[DFT (r2SCAN)] YNiPb (space group P6_3/mmc): calculated electronic band gap = 0.00 eV
[DFT (PBEsol)] Cs2H2Te (space group C2/c): compression modulus = 11 GPa
[RPA@r2SCAN] TiZrCN (space group R3m): ΔE_f = -1.38 eV per atom
[DFT (PBEsol)] InAlP2 (space group P-4m2): total (electronic + ionic) dielectric constant = 12.1
[PET-OMat-S (machine-learned potential)] Ag4Ni4Bi (space group I4/mmm): compression modulus = 107 GPa
[DFT (r2SCAN)] TiAlB4 (space group P6/mmm), +1.5% biaxial strain in the (11-20) plane: N(E) within ~0.4 eV of E_F = 0.195 states/eV per atom, energy relative to the unstrained structure = 6.500 meV atom⁻¹, mean biaxial stress (tension positive) = 8.068 GPa
[hybrid DFT (HSE06)] V2WCr2 (space group R-3m): V/N = 12.8 Å3/atom
[SCAN] BeCdSi2As4 (space group I-4) (remark: doubtful): electron effective mass m* = 0.25 m_e